Simulation summary

Fe5Pt3Ni2 (P4/mmm) was studied in TPSS, where its computed band gap equals 0.00 eV. Within r²SCAN+rVV10, Al8Te2Se3S3 (P3m1) is found to have a computed band gap of 0.97 eV.